Simulation summary

compound  system  method  remark  binding energy of the Ir 4f7/2 photoemission line (zero at the Fermi level, calibrated using one measured line) [eV]  Ir 4f7/2 CLS relative to the substrate component [eV]  Ir 4f7/2 core-level shift excluding final-state screening, relative to the same line of the substrate [eV]  final-state relaxation term in BE(Ir 4f7/2) − BE(substrate Ir 4f7/2) [eV]
pristine Ir(111)  surface Ir atom (bonded to 9 Ir, and to Ti of the adsorbate; 0.1 Å above the adsorbate-free surface's top heavy atom) beside the adsorbed product of the step Ti(NMe2)4 → Ti(NMe2)3* + NMe2*, coverage 0.98 per nm²  r²SCAN ΔSCF on r²SCAN+rVV10 geometries  its lab check passed, but had no case like this; the product may have lower forms  60.41  -0.40  -0.53  0.13